HSE06 on a learned potential's paths gives F migration by the vacancy mechanism in rutile MgF2 (space group P42/mnm) (charge: -1, path: the easiest) a migration energy barrier of 0.74 eV.
DD-RSH-CAM gives O vacancy in BiNbO4 (space group P-1) (site 2i at 0.46 0.17 0.86) an E(2+/0) - E_VBM of 3.25 eV and an E_CBM - E(2+/0) of 1.20 eV.
r2SCAN+rVV10 with HSE06 band edges predicts that a Ga antisite on the Ag site (Ga_Ag) in AgGaTeSe (space group Cc) (remark: further charges may be stable) has an E(2+/0) - E_VBM of 0.72 eV and an E_CBM - E(2+/0) of 0.57 eV.
r2SCAN with HSE06 band edges predicts that K on Na's site in K2Na4Be2O5 (space group P42/mnm) (site 4d at 0 0.5 0.25, in the growth that favours it most) has an E_form at the VBM (q = 0) of 0.26 eV.
r2SCAN with HSE06 band edges gives a missing S atom (v_S) in Tb2S3 (space group Pnma) (growth environment most conducive to this defect, lattice site 4c (0.27, 0.25, 0.2)) (remark: further charges may be stable; Its formation energy is below zero at every Fermi level, so either the crystal takes up this defect in bulk, or a competing phase that would limit it isn't listed) an E_form at the VBM (q = +2) of -2.66 eV, an E_form at the VBM (q = +1) of -1.42 eV and an E_form at the VBM (q = 0) of -0.11 eV.
r2SCAN gives a neutral missing La atom (v_La) in LaIrGe3 (space group I4mm) (under lanthanum-rich conditions) an E_f (unrelaxed) of 4.70 eV and a ΔM_net of 0.0 μB.
r2SCAN gives a disordered solid solution of Zr0.938Co0.062O2 (space group P2_1/c) a ⟨d_NN(Zr–O)⟩ of 2.16 Å and a ⟨d_NN(Co–O)⟩ of 2.09 Å.
r2SCAN gives the MnFeAl12(011) surface (space group Amm2) (outermost layer Al, subsurface Al, 2 Al, 2 Al, Al and Mn and, on the other side, outermost layer 2 Al, subsurface 2 Al, Al and Fe) a mean E_surf of 1.36 J/m^2 and an average of the principal surface stresses (mean of both faces, tension positive) of 1.4 N/m.
r2SCAN with HSE06 band edges predicts that Be on Al's site in Mg3Al14O24 (space group Cm) (site 2a at 0.67 0 0.67, in the growth that favours it most) (remark: further charges may be stable) has a defect formation energy at mid-gap of 0.27 eV.
r2SCAN gives the Ba2In2O5(010) surface (space group Pmm2) (outermost layer a half-occupied layer of InO, subsurface O) an outward relaxation of surface In atoms relative to the slab center of -0.05 Å and an outward relaxation of surface O atoms relative to the slab center of 0.27 Å.
r2SCAN with HSE06 band edges gives a Ho atom occupying a Ca lattice site (Ho_Ca) in CaPdP2O7 (space group Imma) (remark: 4f levels left out) an E(1+/0) - E_VBM of 2.08 eV and an E_CBM - E(1+/0) of 0.29 eV.
HSE06 gives a Br atom occupying a Te lattice site (Br_Te) in GaGeTe (space group R-3m) (remark: further charges may be stable) an E(1+/1-) - E_VBM of 0.83 eV and an E_CBM - E(1+/1-) of 0.07 eV.